Simulation summary

## TiSi<sub>2</sub>O<sub>6</sub> (C222, no. 21)
PBE0 results
calculated smallest direct gap: 6.895 eV

## ordered Ba<sub>0.5</sub>Sr<sub>0.5</sub>TiO<sub>3</sub> (Pm, no. 6), ε_[010] = +2.25%, uniaxial
PET-OMAD-S (machine-learned potential) results
remark: doubtful: the cells may differ in a second way, such as a distortion that only some of them made, so their differences needn't come from the stated change
energy relative to the unstrained cell: 4.712 meV/atom
uniaxial stress, positive in tension: 5.025 GPa